First-principles data

## amorphous indium tin zinc aluminum oxide (Sn/(In+Sn+Zn+Al) = 0.21, Zn/(In+Sn+Zn+Al) = 0.2, Al/(In+Sn+Zn+Al) = 0.12)
r2SCAN+rVV10 results
remark: a learned potential made the glass
volumetric mass density: 6.272 g cm⁻³
Young's modulus E: 113 GPa
avg. CN of cations: 5.35
bond length (mean): 2.081 Å
ΔE_f: -1.91 eV/atom

## amorphous Ta59Ba28Ge13 oxide
r2SCAN+rVV10 results
remark: a learned potential made the glass
volumetric mass density: 6.588 g cm⁻³
Young's modulus E: 63.8 GPa
avg. CN of cations: 6.07
bond length (mean): 2.260 Å
ΔE_f: -2.99 eV/atom

## amorphous Hf63Sr27Al10 oxide
r2SCAN+rVV10 results
remark: a learned potential made the glass
volumetric mass density: 7.427 g cm⁻³
Young's modulus E: 106 GPa
avg. CN of cations: 6.12
bond length (mean): 2.217 Å
ΔE_f: -3.60 eV/atom

## amorphous tantalum barium zirconium silicon oxide (Ba/(Ta+Ba+Zr+Si) = 0.25, Zr/(Ta+Ba+Zr+Si) = 0.15, Si/(Ta+Ba+Zr+Si) = 0.08)
r2SCAN+rVV10 results
remark: a learned potential made the glass
volumetric mass density: 6.478 g cm⁻³
Young's modulus E: 71.8 GPa
avg. CN of cations: 6.28
bond length (mean): 2.258 Å
ΔE_f: -3.23 eV/atom

## amorphous Se-Ga (16 at.% Ga, balance Se)
r2SCAN+rVV10 results
remark: a learned potential made the glass
volumetric mass density: 4.441 g cm⁻³
Young's modulus E: 16.6 GPa
average coordination number: 2.45
bond length (mean): 2.397 Å
ΔE_f: -0.174 eV/atom

## amorphous aluminum tantalum zirconium silicon oxide (Ta/(Al+Ta+Zr+Si) = 0.37, Zr/(Al+Ta+Zr+Si) = 0.18, Si/(Al+Ta+Zr+Si) = 0.05)
r2SCAN+rVV10 results
remark: a learned potential made the glass
volumetric mass density: 5.668 g cm⁻³
Young's modulus E: 115 GPa
avg. CN of cations: 5.33
bond length (mean): 1.938 Å
ΔE_f: -3.19 eV/atom

## amorphous hafnium aluminum niobium oxide (Al/(Hf+Al+Nb) = 0.21, Nb/(Hf+Al+Nb) = 0.06)
r2SCAN+rVV10 results
remark: a learned potential made the glass
volumetric mass density: 8.205 g cm⁻³
Young's modulus E: 153 GPa
avg. CN of cations: 6.10
bond length (mean): 2.054 Å
ΔE_f: -3.58 eV/atom

## amorphous Te-Ge-S (17 at.% Ge and 16 at.% S, balance Te)
r2SCAN+rVV10 results
remark: a learned potential made the glass
volumetric mass density: 5.048 g cm⁻³
Young's modulus E: 18.9 GPa
average coordination number: 2.48
bond length (mean): 2.625 Å
ΔE_f: 0.00674 eV/atom

## amorphous hafnium titanium niobium oxide (Ti/(Hf+Ti+Nb) = 0.3, Nb/(Hf+Ti+Nb) = 0.26)
r2SCAN+rVV10 results
remark: a learned potential made the glass
volumetric mass density: 6.400 g cm⁻³
Young's modulus E: 119 GPa
avg. CN of cations: 5.97
bond length (mean): 2.024 Å
ΔE_f: -3.34 eV/atom

## amorphous In50Ga26Zn15Si9 oxide
r2SCAN+rVV10 results
remark: a learned potential made the glass
volumetric mass density: 5.914 g cm⁻³
Young's modulus E: 107 GPa
avg. CN of cations: 4.98
bond length (mean): 2.036 Å
ΔE_f: -1.94 eV/atom

## amorphous As32Se42.2Te25.8
a learned potential results
volumetric mass density: 4.712 g cm⁻³
number density: 31.44 atoms/nm³
average coordination number: 2.356

## amorphous Zr-Ni (38 at.% Ni, balance Zr)
r2SCAN results
remark: a learned potential made the glass
volumetric mass density: 7.197 g cm⁻³
average coordination number: 12.2
bond length (mean): 2.956 Å
ΔE_f: -0.225 eV/atom

## amorphous Ge31S54Te15
r2SCAN+rVV10 results
remark: a learned potential made the glass
volumetric mass density: 3.298 g cm⁻³
Young's modulus E: 17.8 GPa
average coordination number: 2.62
bond length (mean): 2.314 Å
ΔE_f: -0.217 eV/atom

## amorphous SiMgYAlON (24.1 at.% Si, 6.6 at.% Mg, 4.3 at.% Y, 3.9 at.% Al, 48.8 at.% O and 12.2 at.% N)
r2SCAN+rVV10 results
remark: a learned potential made the glass
volumetric mass density: 3.052 g cm⁻³
Young's modulus E: 115 GPa
avg. CN of cations: 4.43
bond length (mean): 1.853 Å
ΔE_f: -2.68 eV/atom

## amorphous In82Si18 oxide
r2SCAN+rVV10 results
remark: a learned potential made the glass
volumetric mass density: 6.080 g cm⁻³
Young's modulus E: 92.9 GPa
avg. CN of cations: 5.33
bond length (mean): 2.089 Å
ΔE_f: -2.02 eV/atom

## amorphous In43Ga40Sn17 oxide
r2SCAN+rVV10 results
remark: a learned potential made the glass
volumetric mass density: 6.269 g cm⁻³
Young's modulus E: 118 GPa
avg. CN of cations: 5.29
bond length (mean): 2.048 Å
ΔE_f: -1.86 eV/atom

## amorphous aluminum barium silicon boron oxide (Ba/(Al+Ba+Si+B) = 0.25, Si/(Al+Ba+Si+B) = 0.16, B/(Al+Ba+Si+B) = 0.05)
r2SCAN+rVV10 results
remark: a learned potential made the glass
volumetric mass density: 3.554 g cm⁻³
Young's modulus E: 72.1 GPa
avg. CN of cations: 4.89
bond length (mean): 2.140 Å
ΔE_f: -3.19 eV/atom

## amorphous aluminum silicon oxide (Si/(Al+Si) = 0.5)
r2SCAN+rVV10 results
remark: a learned potential made the glass
volumetric mass density: 2.562 g cm⁻³
Young's modulus E: 86.5 GPa
avg. CN of cations: 4.17
bond length (mean): 1.713 Å
ΔE_f: -3.04 eV/atom

## amorphous Ge-S-Se (36 at.% S and 24 at.% Se, balance Ge)
r2SCAN+rVV10 results
remark: a learned potential made the glass
volumetric mass density: 3.701 g cm⁻³
Young's modulus E: 23.7 GPa
average coordination number: 2.78
bond length (mean): 2.331 Å
ΔE_f: -0.215 eV/atom

## amorphous hafnium barium titanium zirconium oxide (Ba/(Hf+Ba+Ti+Zr) = 0.22, Ti/(Hf+Ba+Ti+Zr) = 0.2, Zr/(Hf+Ba+Ti+Zr) = 0.13)
r2SCAN+rVV10 results
remark: a learned potential made the glass
volumetric mass density: 6.873 g cm⁻³
Young's modulus E: 99.9 GPa
avg. CN of cations: 6.50
bond length (mean): 2.280 Å
ΔE_f: -3.59 eV/atom

## amorphous Se-Ge-Si (29 at.% Ge and 18 at.% Si, balance Se)
r2SCAN+rVV10 results
remark: a learned potential made the glass
volumetric mass density: 4.061 g cm⁻³
Young's modulus E: 23.8 GPa
average coordination number: 2.91
bond length (mean): 2.410 Å
ΔE_f: -0.211 eV/atom

## amorphous aluminum silicon lanthanum oxide (Si/(Al+Si+La) = 0.4, La/(Al+Si+La) = 0.07)
a learned potential results
volumetric mass density: 2.884 g cm⁻³
number density: 75.06 atoms/nm³
cation coordination number (average): 4.393

## amorphous SiBYON (26.5 at.% Si, 10.1 at.% B, 5.5 at.% Y, 21.5 at.% O and 36.5 at.% N)
r2SCAN+rVV10 results
remark: a learned potential made the glass
volumetric mass density: 3.038 g cm⁻³
Young's modulus E: 148 GPa
avg. CN of cations: 4.04
bond length (mean): 1.799 Å
ΔE_f: -1.77 eV/atom

## amorphous HfAlON (31.1 at.% Hf, 5.5 at.% Al, 49.5 at.% O and 14 at.% N)
r2SCAN+rVV10 results
remark: a learned potential made the glass
volumetric mass density: 9.012 g cm⁻³
Young's modulus E: 161 GPa
avg. CN of cations: 5.88
bond length (mean): 2.086 Å
ΔE_f: -3.18 eV/atom

## amorphous ITZO (In:Sn:Zn = 63:30:7)
r2SCAN+rVV10 results
remark: a learned potential made the glass
volumetric mass density: 6.762 g cm⁻³
Young's modulus E: 123 GPa
avg. CN of cations: 5.68
bond length (mean): 2.125 Å
ΔE_f: -1.77 eV/atom

## amorphous In14Sb5Te73S8
r2SCAN+rVV10 results
remark: a learned potential made the glass
volumetric mass density: 5.677 g cm⁻³
Young's modulus E: 22.0 GPa
average coordination number: 2.78
bond length (mean): 2.820 Å
ΔE_f: -0.0850 eV/atom

## amorphous Te-In-Sn (18 at.% In and 14 at.% Sn, balance Te)
r2SCAN+rVV10 results
remark: a learned potential made the glass
volumetric mass density: 5.827 g cm⁻³
Young's modulus E: 24.2 GPa
average coordination number: 3.04
bond length (mean): 2.903 Å
ΔE_f: -0.167 eV/atom

## amorphous Sn42In27Al25Ga6 oxide
r2SCAN+rVV10 results
remark: a learned potential made the glass
volumetric mass density: 5.962 g cm⁻³
Young's modulus E: 131 GPa
avg. CN of cations: 5.44
bond length (mean): 2.030 Å
ΔE_f: -2.11 eV/atom

## amorphous ZTO (Zn:Sn = 58:42)
r2SCAN+rVV10 results
remark: a learned potential made the glass
volumetric mass density: 6.216 g cm⁻³
Young's modulus E: 119 GPa
avg. CN of cations: 5.00
bond length (mean): 2.035 Å
ΔE_f: -1.68 eV/atom

## amorphous S-Ge-Sn (32 at.% Ge and 14 at.% Sn, balance S)
r2SCAN+rVV10 results
remark: a learned potential made the glass
volumetric mass density: 3.852 g cm⁻³
Young's modulus E: 28.1 GPa
average coordination number: 2.85
bond length (mean): 2.429 Å
ΔE_f: -0.267 eV/atom

## amorphous zinc gallium indium tungsten oxide (Ga/(Zn+Ga+In+W) = 0.23, In/(Zn+Ga+In+W) = 0.17, W/(Zn+Ga+In+W) = 0.14)
r2SCAN+rVV10 results
remark: a learned potential made the glass
volumetric mass density: 6.090 g cm⁻³
Young's modulus E: 81.1 GPa
avg. CN of cations: 4.66
bond length (mean): 1.978 Å
ΔE_f: -1.86 eV/atom

## amorphous tantalum titanium silicon oxide (Ti/(Ta+Ti+Si) = 0.4, Si/(Ta+Ti+Si) = 0.09)
r2SCAN+rVV10 results
remark: a learned potential made the glass
volumetric mass density: 5.683 g cm⁻³
Young's modulus E: 80.3 GPa
avg. CN of cations: 5.28
bond length (mean): 1.910 Å
ΔE_f: -3.10 eV/atom